First-principles data

cubic Ni (No. 225), large 1-ML-high island on the (100)-oriented surface, non-reconstructed, 0 K Wulff shape, step directions considered: [010] and [011] by LDA on rescaled PBEsol geometries (remark: the same calculation in r2SCAN+rVV10 missed its lab check) → island aspect ratio (maximum width/minimum width) 1.37, proportion of the island's total edge length in steps running along [010] 4 %, proportion of the island's total edge length in steps running along [011] 96 %